BaLuO6I [P312]
functional: WC
average volume per atom: 16.7 A^3/atom

LaNbO4 [I41/a, #88], +1.6% biaxial strain parallel to (001)
functional: DFT-PBEsol
lowest zone-centre optic mode frequency (negative when imaginary): 90.78 cm^-1
orientationally averaged electronic relative permittivity ε_r,∞: 4.743
zero-frequency electronic refractive index (directional average): 2.178
optical birefringence (extraordinary minus ordinary): -0.061
expt.: unstrained LaNbO4 (C2/c): refractive index = 2.105 (at 589 nm, middle principal value)